Simulation summary

compound; space group; method; result
BaYAuTe3; Cmcm; r²SCAN+rVV10; "effective electron mass in the a direction 0.36 m_e; conduction-band effective mass along c 1.3 m_e; electron effective mass along b 1.7 m_e"
C5H9GdN2O8; C222_1, #20; r²SCAN+rVV10; "effective electron mass in the a direction 12 m_e; conduction-band effective mass along c 17 m_e"